Relaxed structures from a DFT study of interstitial F at the P core of the 30° Shockley partial in InP (F-43m)

They can include metastable forms and reference structures, such as a clean host or a free molecule. Learned potentials proposed many of the starting structures, and made any amorphous part.

The defect in the dipole's cell (FIn288P288, net moment 1 μB), relaxed in r2SCAN:
577
Lattice="22.3452 -20.4671 0.9988 21.172 20.4671 -0.9253 0 0 16.707" pbc="T T T"
P 13.006 9.785 -0.41
P 27.513 9.775 -0.25
In 15.433 10.627 -0.28
In 29.908 10.646 -0.334
P 15.467 13.192 -0.255
P 17.889 6.378 -0.233
P 25.14 6.373 -0.192
In 20.305 7.221 -0.193
In 27.543 7.223 -0.249
P 20.283 9.778 -0.207
In 22.695 10.626 -0.199
P 22.699 13.182 -0.158
In 17.893 14.039 -0.173
In 25.106 14.036 -0.19
In 25.209 3.82 -0.132
P 17.966 16.6 -0.08
P 25.128 16.589 -0.103
In 20.393 17.468 -0.052
In 22.935 0.413 0.023
In 27.993 -2.985 0.238
In 13.528 -2.969 0.259
P 30.528 -7.23 0.391
P 32.974 -3.746 0.376
In 11.176 -6.557 0.485
In 32.948 -6.333 0.485
P 11.226 -4.048 0.492
P 8.738 -7.285 0.63
In 6.347 -3.004 0.758
In 35.417 -2.947 0.843
P 6.37 -0.447 0.939
In 4.045 0.466 1.023
P 42.949 -0.439 1.109
In 40.559 0.427 1.163
P 35.634 -0.405 1.269
P 4.403 3.003 1.254
In 6.862 3.821 1.318
P 6.922 6.383 1.427
In 35.945 3.902 1.516
P 35.974 6.445 1.557
In 9.361 7.199 1.612
P 9.958 -0.642 1.663
P 11.885 2.913 1.7
P 33.536 3.136 1.708
In 31.143 7.292 1.707
P 31.132 9.833 1.737
In 11.795 10.663 1.661
In 14.29 3.82 1.827
P 14.241 6.38 1.756
P 28.761 6.389 1.833
In 16.664 7.223 1.844
P 16.653 9.784 1.819
In 26.31 10.628 1.845
P 19.175 2.972 1.946
In 28.813 3.834 1.896
P 21.521 6.373 1.902
In 23.93 7.222 1.896
P 23.903 9.777 1.886
In 19.073 10.63 1.879
P 19.093 13.19 1.919
P 26.306 13.181 1.884
In 21.509 14.044 1.94
P 31.289 -0.453 2.026
In 12.268 0.381 2.016
P 26.422 2.969 1.961
In 21.586 3.817 1.966
P 21.567 16.601 2.034
In 23.981 17.469 2.013
P 16.905 -0.428 2.132
P 24.175 -0.444 2.108
In 19.309 0.42 2.108
In 26.568 0.417 2.078
P 19.53 -17.482 2.294
In 21.942 -16.618 2.251
P 22.008 -14.06 2.336
In 24.427 -13.211 2.344
In 21.995 -6.393 2.334
P 21.927 -3.838 2.255
In 17.084 -2.977 2.28
In 24.338 -2.996 2.267
In 33.534 0.667 2.268
In 17.209 -13.186 2.395
P 24.447 -10.651 2.372
P 17.205 -10.636 2.422
In 19.614 -9.791 2.372
In 26.869 -9.81 2.419
P 19.584 -7.237 2.35
P 26.857 -7.248 2.384
In 14.746 -6.389 2.43
P 14.691 -3.836 2.369
P 29.234 -3.838 2.359
In 31.656 -2.971 2.408
In 29.279 -6.401 2.46
In 9.964 -3.107 2.481
P 31.727 -10.688 2.559
In 12.376 -9.814 2.566
P 12.357 -7.27 2.607
P 34.165 -7.224 2.6
In 7.534 -6.434 2.728
In 36.6 -6.408 2.824
P 7.559 -3.887 2.795
P 36.663 -3.844 2.913
In 7.822 0.415 2.859
In 39.113 -3.014 3.017
P 2.96 -0.44 3.131
P 39.375 -0.463 3.242
In 0.577 0.435 3.174
In 37 0.391 3.332
P 8.133 2.924 3.394
P 37.109 2.967 3.566
In 10.597 3.709 3.735
P 10.584 6.301 3.721
In 34.778 7.276 3.663
In 32.361 3.999 3.811
P 32.347 6.52 3.8
In 12.998 7.205 3.828
P 13.006 9.783 3.769
In 29.926 10.663 3.839
P 17.885 6.374 3.946
In 27.552 7.241 3.924
P 27.525 9.794 3.925
In 15.431 10.632 3.899
P 15.459 13.199 3.925
P 15.521 2.968 3.955
P 30.027 2.975 3.973
In 17.944 3.814 4.019
In 25.21 3.824 4.042
P 25.15 6.379 3.982
In 20.303 7.221 3.985
P 20.287 9.78 3.969
In 22.7 10.634 3.978
P 22.718 13.193 4.017
In 17.886 14.039 4.011
In 25.129 14.054 3.987
In 30.103 0.404 4.13
P 22.811 2.969 4.062
P 17.951 16.598 4.113
P 25.195 16.613 4.072
In 20.376 17.463 4.134
P 27.728 -0.455 4.204
P 20.57 -0.437 4.182
In 15.649 0.417 4.203
In 22.964 0.417 4.182
P 23.13 -17.474 4.339
In 20.711 -2.987 4.334
P 13.212 -0.434 4.292
In 18.334 -16.621 4.395
In 25.555 -16.615 4.35
P 25.63 -14.056 4.438
In 20.805 -13.207 4.431
P 23.208 -7.244 4.431
In 18.375 -6.39 4.438
P 18.312 -3.838 4.36
P 25.563 -3.848 4.376
In 13.477 -2.98 4.448
In 27.98 -3 4.421
P 18.393 -14.062 4.472
In 28.059 -13.219 4.508
P 28.091 -10.652 4.519
P 20.815 -10.648 4.46
In 16.003 -9.79 4.519
In 23.23 -9.802 4.456
P 15.972 -7.242 4.502
In 25.627 -6.406 4.461
P 13.604 -10.653 4.621
In 30.519 -9.806 4.629
P 30.531 -7.228 4.567
P 32.987 -3.744 4.551
In 11.117 -6.358 4.671
In 32.952 -6.333 4.661
P 11.064 -3.775 4.688
P 8.734 -7.255 4.809
In 6.441 -2.995 4.93
In 35.451 -2.989 5.008
P 6.737 -0.439 5.063
In 4.297 0.421 5.162
In 33.565 0.661 5.202
P 42.892 -0.444 5.314
P 35.81 -0.469 5.441
In 40.507 0.43 5.376
P 4.448 2.98 5.419
In 6.893 3.802 5.484
P 6.935 6.371 5.592
In 35.964 3.906 5.669
P 35.979 6.448 5.739
In 9.368 7.194 5.782
In 11.795 10.665 5.838
P 11.841 2.887 5.915
P 33.567 3.113 5.861
P 14.23 6.358 5.939
In 31.137 7.301 5.908
P 31.13 9.84 5.919
In 14.273 3.79 6.022
In 28.804 3.84 6.042
P 28.756 6.394 6.008
In 16.655 7.214 6.022
P 16.651 9.778 5.994
In 26.311 10.627 6.022
P 19.188 2.976 6.119
P 26.415 2.969 6.136
In 21.596 3.822 6.141
P 21.526 6.377 6.077
In 23.935 7.224 6.069
P 23.904 9.778 6.062
In 19.073 10.626 6.055
P 19.101 13.186 6.092
P 26.303 13.178 6.067
In 21.518 14.046 6.112
P 16.973 -0.436 6.249
P 31.454 -0.394 6.198
In 19.362 0.425 6.25
P 21.587 16.605 6.2
In 24.003 17.481 6.176
P 24.15 -0.445 6.297
In 26.538 0.417 6.281
In 21.933 -16.616 6.435
P 21.922 -3.838 6.438
In 17.098 -2.986 6.438
In 24.333 -2.996 6.448
P 19.518 -17.479 6.475
P 22.004 -14.058 6.514
In 24.422 -13.203 6.525
P 24.447 -10.644 6.548
P 19.58 -7.234 6.533
In 21.991 -6.393 6.514
P 14.709 -3.856 6.511
P 29.255 -3.819 6.532
In 12.104 0.39 6.502
In 17.212 -13.182 6.571
P 17.204 -10.631 6.605
In 19.613 -9.789 6.552
In 26.871 -9.804 6.598
P 26.865 -7.24 6.56
In 14.759 -6.407 6.592
In 29.288 -6.385 6.635
In 31.678 -2.929 6.577
P 31.729 -10.692 6.733
In 12.377 -9.822 6.702
P 12.363 -7.279 6.697
P 34.162 -7.223 6.778
In 7.529 -6.438 6.92
In 9.93 -3.107 6.916
In 36.596 -6.406 7.011
P 7.526 -3.896 7.026
P 36.647 -3.842 7.117
In 39.091 -2.996 7.204
P 3.041 -0.428 7.236
In 0.643 0.432 7.3
In 7.658 0.419 7.337
P 39.292 -0.44 7.451
In 36.907 0.467 7.575
P 8.096 2.951 7.598
P 9.948 -0.634 7.713
P 37.1 3.014 7.755
In 34.764 7.289 7.84
In 10.568 3.728 7.947
P 10.577 6.315 7.902
P 13.007 9.787 7.945
In 32.358 3.904 7.963
P 32.357 6.454 7.967
In 12.995 7.21 8.006
In 29.909 10.649 8.019
P 15.557 2.977 8.133
P 29.998 3.002 8.141
P 17.897 6.39 8.121
In 27.545 7.226 8.104
P 20.289 9.786 8.146
P 27.515 9.778 8.103
In 15.435 10.628 8.074
P 15.469 13.194 8.099
In 30.182 0.461 8.244
P 22.809 2.968 8.243
In 17.966 3.836 8.192
In 25.21 3.822 8.221
P 25.142 6.375 8.161
In 20.314 7.229 8.161
In 22.703 10.635 8.155
P 22.711 13.191 8.196
In 17.895 14.04 8.18
In 25.119 14.05 8.167
P 17.968 16.6 8.273
P 25.157 16.603 8.256
In 20.396 17.469 8.301
P 13.537 -0.48 8.426
P 20.538 -0.432 8.378
P 27.793 -0.436 8.357
In 15.867 0.44 8.357
In 22.938 0.414 8.372
P 23.147 -17.476 8.505
In 25.575 -16.624 8.512
P 18.294 -3.831 8.544
P 25.575 -3.839 8.549
In 20.699 -2.984 8.514
In 18.338 -16.612 8.578
P 18.395 -14.055 8.65
P 25.637 -14.063 8.604
In 20.806 -13.202 8.609
P 20.82 -10.645 8.636
In 23.234 -9.797 8.634
P 23.215 -7.239 8.607
In 18.363 -6.386 8.619
In 25.633 -6.398 8.635
In 13.549 -3.03 8.625
In 27.991 -2.985 8.59
In 28.069 -13.232 8.678
P 28.093 -10.662 8.692
In 15.988 -9.79 8.699
P 15.956 -7.237 8.688
P 30.528 -7.229 8.742
P 32.973 -3.746 8.729
P 13.577 -10.627 8.8
In 30.517 -9.806 8.799
In 11.182 -6.565 8.838
In 32.948 -6.333 8.838
P 11.232 -4.056 8.849
P 8.742 -7.281 8.984
In 6.371 -2.945 9.128
In 35.415 -2.947 9.196
P 6.52 -0.414 9.441
In 4.165 0.438 9.39
P 42.951 -0.439 9.455
In 40.561 0.428 9.511
P 35.629 -0.405 9.62
P 4.419 2.994 9.609
In 6.873 3.806 9.681
P 6.928 6.376 9.781
P 10.052 -0.655 9.947
In 35.944 3.904 9.869
P 35.974 6.447 9.911
In 9.36 7.21 9.96
In 11.796 10.667 10.014
P 11.893 2.915 10.073
P 33.535 3.137 10.062
P 14.247 6.383 10.111
In 31.144 7.292 10.06
P 31.133 9.833 10.089
In 14.296 3.822 10.189
In 28.813 3.835 10.249
P 28.761 6.39 10.186
In 16.668 7.228 10.2
P 16.656 9.789 10.173
P 23.907 9.782 10.24
In 19.076 10.633 10.233
In 26.315 10.634 10.199
P 26.315 13.187 10.239
P 19.184 2.977 10.302
P 26.422 2.97 10.314
In 21.593 3.823 10.321
P 21.526 6.379 10.257
In 23.935 7.227 10.25
P 19.096 13.192 10.272
In 21.512 14.046 10.292
P 31.287 -0.453 10.38
In 26.567 0.417 10.431
P 21.571 16.603 10.386
In 23.985 17.474 10.363
P 16.955 -0.425 10.512
P 24.173 -0.443 10.461
In 12.291 0.394 10.461
In 19.35 0.426 10.473
P 19.533 -17.481 10.647
In 21.946 -16.618 10.604
P 21.927 -3.836 10.608
In 17.1 -2.977 10.638
In 24.338 -2.994 10.62
In 33.531 0.668 10.618
P 22.009 -14.06 10.688
In 17.208 -13.185 10.748
In 24.428 -13.212 10.696
P 24.447 -10.651 10.723
In 19.613 -9.79 10.725
P 19.584 -7.236 10.703
P 26.857 -7.248 10.736
In 21.994 -6.391 10.687
P 14.71 -3.849 10.741
P 29.233 -3.838 10.711
P 17.204 -10.634 10.775
In 26.869 -9.811 10.77
In 14.754 -6.401 10.79
In 29.278 -6.4 10.812
In 9.987 -3.088 10.845
In 31.655 -2.971 10.761
P 31.727 -10.679 10.908
In 12.377 -9.812 10.922
P 12.359 -7.267 10.965
P 34.165 -7.22 10.952
In 7.544 -6.423 11.084
In 36.601 -6.406 11.176
P 7.579 -3.88 11.151
P 36.662 -3.842 11.265
In 39.112 -3.013 11.368
P 2.963 -0.435 11.459
In 0.584 0.438 11.512
In 8.178 0.418 11.477
P 39.371 -0.461 11.588
In 36.997 0.392 11.682
P 8.159 2.97 11.76
P 37.109 2.967 11.919
In 34.777 7.277 12.018
In 10.599 3.757 12.099
P 10.591 6.34 12.064
P 13.012 9.794 12.122
In 32.36 4 12.165
P 32.346 6.52 12.153
In 13.006 7.219 12.181
In 29.929 10.661 12.192
P 15.528 2.973 12.314
P 30.026 2.975 12.327
P 17.888 6.378 12.301
P 25.151 6.38 12.336
In 20.305 7.223 12.339
In 27.553 7.242 12.277
P 20.287 9.782 12.323
P 27.527 9.794 12.278
In 15.435 10.638 12.252
In 22.701 10.635 12.331
P 15.46 13.203 12.278
In 25.127 14.054 12.339
P 22.814 2.97 12.417
In 17.948 3.819 12.374
In 25.212 3.825 12.396
P 22.717 13.193 12.37
In 17.887 14.041 12.363
P 25.191 16.612 12.423
In 22.973 0.419 12.543
In 30.101 0.405 12.484
P 17.948 16.6 12.464
In 20.372 17.465 12.482
P 27.727 -0.455 12.558
P 20.582 -0.435 12.554
In 15.684 0.427 12.576
P 23.134 -17.472 12.691
In 18.334 -16.62 12.746
In 25.562 -16.616 12.697
P 18.318 -3.84 12.72
P 25.563 -3.848 12.729
In 20.716 -2.987 12.691
P 13.276 -0.439 12.655
P 18.393 -14.06 12.824
P 25.632 -14.056 12.788
In 20.805 -13.205 12.782
P 20.815 -10.647 12.812
In 23.231 -9.801 12.808
P 23.208 -7.243 12.784
In 18.377 -6.391 12.794
In 25.627 -6.405 12.813
In 13.486 -2.98 12.814
In 27.98 -3 12.775
In 28.062 -13.218 12.856
P 28.092 -10.651 12.87
In 16.004 -9.793 12.876
P 15.976 -7.246 12.864
P 30.531 -7.225 12.92
P 32.987 -3.742 12.904
P 13.604 -10.652 12.976
In 30.519 -9.802 12.98
In 11.121 -6.346 13.031
In 32.952 -6.331 13.014
F 9.974 0.155 13.039
P 11.068 -3.762 13.057
P 8.741 -7.258 13.161
In 6.437 -2.995 13.276
In 35.451 -2.988 13.361
P 6.676 -0.441 13.407
In 4.265 0.434 13.499
P 42.882 -0.442 13.648
In 33.565 0.662 13.557
In 40.499 0.431 13.721
P 35.81 -0.468 13.793
P 4.448 2.989 13.773
In 6.898 3.815 13.841
P 6.935 6.382 13.946
In 35.964 3.905 14.021
P 35.98 6.447 14.092
In 9.369 7.206 14.131
P 11.821 2.933 14.247
P 33.567 3.113 14.214
In 11.796 10.669 14.191
P 14.227 6.349 14.29
In 31.138 7.301 14.263
P 16.649 9.775 14.347
P 31.131 9.839 14.274
In 14.262 3.774 14.382
In 28.804 3.84 14.397
P 21.524 6.375 14.432
P 28.756 6.394 14.362
In 16.649 7.21 14.376
In 23.933 7.221 14.423
P 23.901 9.775 14.416
In 19.07 10.623 14.409
In 26.308 10.62 14.375
P 19.096 13.184 14.445
P 26.296 13.17 14.419
In 11.708 0.387 14.548
P 19.187 2.974 14.475
P 26.416 2.969 14.491
In 21.594 3.82 14.496
In 21.512 14.044 14.463
In 23.989 17.48 14.52
P 16.971 -0.437 14.627
P 31.454 -0.394 14.551
In 19.356 0.424 14.618
In 26.541 0.417 14.638
P 21.576 16.602 14.551
P 24.153 -0.446 14.657
P 19.517 -17.479 14.827
In 21.931 -16.614 14.783
P 21.924 -3.839 14.795
In 17.095 -2.987 14.793
In 24.335 -2.997 14.803
P 22.004 -14.056 14.866
In 17.213 -13.184 14.926
In 24.422 -13.201 14.873
P 24.448 -10.642 14.9
In 19.614 -9.789 14.906
In 26.872 -9.803 14.95
P 19.582 -7.236 14.889
P 26.866 -7.239 14.913
In 21.993 -6.394 14.869
P 14.709 -3.858 14.878
P 29.256 -3.819 14.886
In 31.679 -2.929 14.931
P 17.205 -10.633 14.961
In 14.759 -6.404 14.952
In 29.289 -6.386 14.989
P 31.729 -10.682 15.086
In 12.377 -9.818 15.058
P 12.363 -7.276 15.055
P 34.163 -7.219 15.131
In 7.526 -6.455 15.268
In 9.906 -3.096 15.278
In 36.597 -6.404 15.365
P 7.514 -3.917 15.367
P 36.648 -3.84 15.47
In 39.092 -2.995 15.557
P 2.994 -0.425 15.565
In 0.605 0.436 15.642
In 7.625 0.417 15.615
P 39.295 -0.439 15.803
In 36.908 0.466 15.929
P 8.081 2.942 15.954
P 9.847 -0.651 16.139
P 37.099 3.013 16.108
In 34.764 7.288 16.193
In 10.551 3.733 16.287
In 32.359 3.903 16.317
P 10.57 6.32 16.254
P 32.357 6.453 16.322
In 12.992 7.207 16.354
P 15.543 2.958 16.485
P 29.998 3.002 16.495
In 17.949 3.821 16.544
P 13.378 -0.453 16.607
In 30.184 0.461 16.599
P 22.808 2.966 16.597
P 20.535 -0.434 16.739
P 27.796 -0.436 16.713
In 15.739 0.401 16.692
P 23.139 -17.474 16.857
In 18.338 -16.613 16.931
In 25.566 -16.615 16.857
P 18.292 -3.832 16.9
P 25.577 -3.84 16.904
In 20.696 -2.986 16.869
P 18.396 -14.056 17.004
P 25.634 -14.056 16.957
In 20.807 -13.203 16.962
In 28.066 -13.225 17.027
P 28.092 -10.657 17.047
P 20.821 -10.646 16.99
In 23.235 -9.798 16.988
P 15.957 -7.238 17.045
P 23.216 -7.241 16.961
In 18.363 -6.386 16.974
In 25.634 -6.399 16.989
In 15.988 -9.79 17.054
P 13.577 -10.629 17.153
In 30.519 -9.807 17.157
